## Rh$_{3}$NiGa$_{2}$ in P$\bar{3}$m1, trigonal, (11$\bar{2}$0) facet, 6.3-Å-thick slab
r2SCAN+rVV10 results
remark: doubtful: it includes the strain energy of another functional's geometry
surface energy σ: 2.19 J/m2